According to r2SCAN+rVV10//rev-vdW-DF2, the reaction AlF* + H* → Al* + HF* on Mo(110) (remark: the same calculation in rev-vdW-DF2 missed its lab check) has an activation barrier with respect to the separately adsorbed reactants of 2.62 eV.
According to transition-state theory on r2SCAN+rVV10, dicarbonyl(methylcyclopentadienyl)(nitrosyl)molybdenum adsorbed on clean C54-TiSi2(001) (1.57 nm² surface unit cell, gas-phase pressure of 10 Pa) (remark: not checked against measurements; the adsorbed molecule has a nearly broken bond; the slab has a lower form) has a log10 of the equilibrium site occupancy (fraction of sites) by the intact molecule at 250 °C, neglecting reactions of 0.0.
At the DFT-PBEsol level, interstitial O at the coincidence interface of Si-terminated NiSi2(111) with Ti-terminated TiN(111) (one solute atom per 0.88 nm², matched at 7:12 surface cells, rotated by 10.9°, TiN strained by -2.8% and -2.8%) (remark: not checked against measurements; an idealized interface, with no sites tried inside the TiN) shows a most negative segregation energy from an interstitial site in bulk NiSi2 (negative if segregation is favoured) of -1.89 eV.
According to DFT-PBEsol, TiO2 (anatase, 8 f.u.) with Ti partially replaced by 1 Nd and 1 Ta (lowest in energy of the arrangements tried, cell shape and volume relaxed, space group P1, parent anatase cell axes with a ≤ b) (remark: not checked against measurements) has an a-axis length of 3.777 Å, a b-axis lattice constant of 3.833 Å, a cell parameter along the c axis of 10.340 Å, a V/f.u. of 37.42 Å^3 and a maximum absolute deviation of the lattice angles α, β, γ from 90° of 0.9 degrees.
At the r2SCAN+rVV10 level, a Cl atom (in Cl5W; bonded to W; Cl-W 2.32 Å) of reacted WCl6 (split into Cl5W (on Ir and O) and Cl (on Ir)) on Ir(111) slab with a p(2×2) array of O adatoms in threefold fcc positions (¼ monolayer) (adsorption density 0.98 nm⁻²) (remark: other products may be lower) shows a vertical position with respect to the top non-H surface atom prior to adsorption of 3.9 Å.
At the a collision-limit estimate on ωB97M-V//PBE0-D3(BJ) level, the gas-phase reaction [Zr(OMe)4]2 → 2 Zr(OMe)4 (remark: not checked against measurements) shows a log10 of the upper-bound first-order rate constant (s⁻¹) in the high-pressure limit at 200 °C of 2.7, a log10 of the upper-bound first-order rate constant (s⁻¹) in the high-pressure limit at 300 °C of 5.3 and a log10 of the upper-bound first-order rate constant (s⁻¹) in the high-pressure limit at 400 °C of 7.1.
According to ωB97M-V//ωB97X-D3(BJ), gas-phase elimination of atomic hydrogen from AsH(NH2)⁺ yielding As(NH2)⁺ (remark: not checked against measurements) has an energy of dissociation at 0 K of 2.98 eV.
According to DFT-PBEsol, TiO2 (rutile) ((110) film clamped to the lattice of WO2, space group Imma) (remark: not checked against measurements) has a lowest zone-centre optical mode frequency (24-atom cell, LO–TO splitting neglected) of 64 cm^-1 and a highest zone-centre optical phonon frequency in the 24-atom cell without LO-TO splitting of 807 cm^-1.
According to r2SCAN+rVV10, ZrO2 (polar orthorhombic, No. 29) doped with Lu and Nb on 3.12% and 3.12% of the cation sites respectively (zero stress, one Zr30LuNbO64 special quasirandom structure (SQS)) has a cell volume normalized per cation site of 33.90 Å^3 and a mean anion polar displacement (fluorite reference) of 0.288 Å.
According to harmonic transition-state theory on r2SCAN+rVV10//rev-vdW-DF2, the reaction C2H5* → CH3* + CH2* on Al/Sc-terminated Al3Sc(111) (remark: the same calculation in rev-vdW-DF2 missed its lab check on barriers) has a log10(k_1/s⁻¹), forward step, T = 200 °C of -6.3, a log10(k_1/s⁻¹), forward step, T = 300 °C of -2.9, a log10(k_1/s⁻¹), forward step, T = 400 °C of -0.4 and a 300 °C reverse rate constant per site at unit coverages, log10(k/s⁻¹) of -6.6.
At the PBEsol on r2SCAN+rVV10 geometries level, (001)-oriented polar orthorhombic Hf0.5Zr0.5O2 (space group Pca2_1) between short-circuited (110)-oriented tungsten electrodes (8 cation layers thick, ordered alloy, bcc W strained to match the film, abrupt interfaces, single domain, polarization referenced to cubic fluorite) (remark: the same calculation in r2SCAN+rVV10 missed its lab check; includes any change in the interface's bonding) shows a change in the interfacial barrier E_C − E_F on ferroelectric switching (P away from minus toward the electrode) of -0.24 eV.
At the ωB97M-V/SMD//B3LYP-D4 level, the aqueous-phase reaction in which peroxyacetic acid oxidizes the Ge-Ge bond of the germanium model cluster Ge(GeH3)3-GeH3 (concerted oxidation with 3 additional explicit waters, etchant concentration 1 mol L⁻¹) (remark: this method missed its lab check) shows an electronic energy ΔE of the prereaction complex referenced to the free reactants of -32.6 kJ mol⁻¹ and an electronic energy of the product complex relative to the isolated reactants of -384.7 kJ mol⁻¹.
According to ωB97M(2) with measured sublimation enthalpies and rev-vdW-DF2's formation energy of the solid, the reaction Mo(CO)6(g) + 2 SiH2I2(g) → MoSi2(s) + 6 CO(g) + 4 HI(g) (remark: the same calculation in ωB97M-V missed its lab check) has an enthalpy change of the reaction at 298 K of 3.86 eV.
At the DFT (r2SCAN) level, potassium interstitial in amorphous Ti42C17N41 (geometry-optimized from the largest cavities, site average) (remark: a learned potential made the glass) shows a Bader charge of K at rest of 0.70 e, a Bader volume of K at rest of 14.7 Å^3, a magnetic moment of K at rest of 0.0 μ_B and a shortest interatomic distance from K after relaxation of 2.48 Å.
At the HSE06-D3(BJ)//r2SCAN+rVV10 level, the reaction SiH2Cl2(g) → SiH2Cl* + Cl* (dissociative adsorption; the two halves go to facing atoms of two dimer rows) at whichever two nearby dimer atoms give the lowest path (bare Ge and bare Ge) on clean Ge(001)-2×1, strained by +1.5% in its plane (2.64 nm² cell) (remark: r2SCAN+rVV10 missed its lab check on barriers) shows a barrier height referenced to the adsorbed state of 0.02 eV, an apparent activation energy (TS relative to the separated reactants) of -0.70 eV, an energy barrier of the reverse step of 0.61 eV and an E_a,overall (largest energy increase from any state to a later one) of 0.02 eV.
At the hybrid DFT (HSE06) level, interstitial O in a stack of monoclinic HfO2(010) between Pt(111) electrodes (1.9 Å from the electrode's outer plane at interface 2, 9.4×10¹³ per cm²) (remark: one site in one model; run without spin) shows an electrons donated by the defect to the electrode (Bader) of -0.90 and a Bader charge on O of -1.15 e.
According to ωB97M-V/C-PCM//B3LYP-D4, the cleavage of the Ta–O bond by aqueous OH⁻ in the TaO(OH)2-OTaO(OH)2 cluster model of Ta2O5 (explicit solvation by 3 extra waters, 1 molar etchant, hydrolytic mechanism) (remark: this method missed its lab check; the change with temperature is unreliable; the metal has fewer neighbors than in many solids, so may react far more easily than its film; the metal may hold too few waters; ωB97M-V's barriers on metals are below measured ones; forms with a further bridge, which can be much lower, were left out) has a log10 of the reaction rate per bond in 1/s from the Eyring equation at 80 °C with 1 M etchant of -1.9.
At the ωB97M-V/C-PCM//B3LYP-D4 level, the breaking of the Si-O bond in a cluster model of SiO2, Si(OH)2F-OSi(OH)3, on reaction with HF in the aqueous phase (explicit solvation by 3 further H2O, 1 mol dm⁻³ etchant, by an associative mechanism) (remark: this method missed its lab check) shows an activation free energy at 25 °C (largest rise from the reactants or any earlier minimum) of 40.2 kJ mol⁻¹ and a log10 of the reaction rate per bond in 1/s from the Eyring equation at 25 °C with 1 M etchant of 5.8.
At the r2SCAN (VASP) level, substitutional Y solute on the Al site at a coherent (111) twin boundary in aluminum (Fm-3m) (remark: not checked against measurements; the reference site may not be converged) shows an E_seg at the site nearest the fault plane, negative for binding of -0.069 eV and a segregation energy at the lowest-energy site near the fault (negative = bound) of -0.140 eV.
According to LAK + Boltzmann transport with a constant mean free path, SrIrP (P2_13) (cell and coordinates from the r²SCAN meta-GGA) (remark: the same calculation in r2SCAN missed its lab check) has a n_H(295 K) from the magnitude of the mean Hall coefficient of 0.645 ×10²² cm⁻³ and a Hall mobility at 295 K normalized to a 1 nm mean free path of 2.55 cm² V⁻¹ s⁻¹.
According to B2GP-PLYP-D3(BJ)//ωB97X-D3(BJ), gaseous c-C2H4O (name: ethylene oxide) (remark: not checked against measurements; the ion is at best metastable) has an EA_ad (rearranged anion structure) of -0.69 eV and an anion vertical detachment energy (after anion rearrangement) of 1.74 eV.
According to ωB97M-V//ωB97X-D3(BJ), the gas-phase dissociative ionization e⁻ + TiCl3(NEtMe) → TiCl3⁺ + NEtMe + 2 e⁻ (remark: not checked against measurements) has a 0 K thermochemical limit for the reaction of 12.07 eV.
At the DFT (r2SCAN) level, a complex of C incorporated on the S sublattice and N incorporated on the S sublattice in 2H-molybdenum disulphide (2H stacking, cell parameters taken from experiment, defect charge -1) shows a 3-atom average of the Mo net atomic charge (Bader) at 1.9 Å from the defect center of 1.43 e and a 11-atom average of the S net atomic charge (Bader) at 3.5 Å from the defect center of -0.66 e.
At the HSE06 on r2SCAN+rVV10 geometries level, a free-standing (112)-oriented anatase TiO2 film (I41/amd, 6 cation layers thick) (nothing adsorbed on either face) (remark: not checked against measurements) shows a surface energy per unit area (mean of both faces) of 0.9 J/m2 and an absolute vacuum-level difference between the two surfaces of 0.01 eV.
At the RPBE on r2SCAN geometries level, Ru at an Ta site in a-Ni50Ta50 (mean of the per-site values) (remark: not checked against measurements; a learned potential made the glass; only 2 sites gave a value) shows a site-substitution energy against elemental bulk Ru and Ta of -0.51 eV.
According to r2SCAN-D4//ωB97X-D3(BJ), the gas-phase dissociation BH(NEt2) → B(NEt2) + H (remark: not checked against measurements) has a ΔE_diss(0 K) of 3.24 eV.
At the r2SCAN+rVV10 level, MeCHO adsorbed on amorphous HfO2 with 6.7 OH per nm² (coverage 0.84 per nm², intact) (remark: not checked against measurements; one small patch, and a learned potential made the glass; a bond of the surface opens) shows an E_slab+ads − E_slab − E_ads,free of -1.23 eV.
At the r2SCAN+rVV10 level, trimethoxy(phenyl)silane adsorbed on pristine W(110) (A = 1.13 nm² per cell) (remark: crowded by its periodic images) shows a shortest carbon–tungsten distance, from the molecule to the surface of 2.18 Å, a shortest oxygen–tungsten distance, from the molecule to the surface of 2.26 Å, a shortest silicon–tungsten distance, from the molecule to the surface of 3.11 Å, a relative lengthening of the adsorbate's most stretched C-C bond on adsorption of 6 % and a Bader charge of the adsorbate of -1.48 e.
At the r2SCAN+rVV10 level, an antiparallel bilayer of BN in Ab Ba stacking (registry given bottom first, anions in caps) shows an interlayer distance between facing atomic planes of 3.302 Å, a rigid-layer shear mode frequency of 34.7 cm^-1 and a rigid-layer breathing mode frequency of 87.0 cm^-1.
According to r2SCAN + a wind-force scattering model, the jump of one solute Sb atom into a neighboring Nb vacancy in Nb (Im-3m) (2.86 Å jump with fractional vector 0.5, 0.5, 0.5) (remark: this method missed its lab check; its sign is often wrong in transition metals) has a wind effective valence times resistivity, K, with the current parallel to the atomic jump (negative sign for a wind force along the electron flow) of 91 μΩ cm.
According to r2SCAN-D4//ωB97X-D3(BJ), the gas-phase dissociative electron attachment e⁻ + Ru(CO)(CNMe) → Ru(CNMe)⁻ + CO (CNMe: methyl isocyanide) (remark: not checked against measurements; a ground state's spin is unsure) has a 0 K thermochemical limit for the reaction of 1.29 eV.
At the r2SCAN + defect scattering theory level, a Ni-on-Al antisite defect in Ni5Al3 (Cmmm) (the 4j Al site, with the a axis shorter than b) (remark: not checked against measurements) shows a Tr(Δρ_0)/(3c) (c → 0) of 10.4 μΩ cm per at.%, a dilute-limit defect resistivity per at.% for current along a of 7.44 μΩ cm per at.%, a dilute-limit defect resistivity per at.% for current along b of 15.7 μΩ cm per at.% and a Δρ_0,c per at.% in the dilute limit of 8.04 μΩ cm per at.%.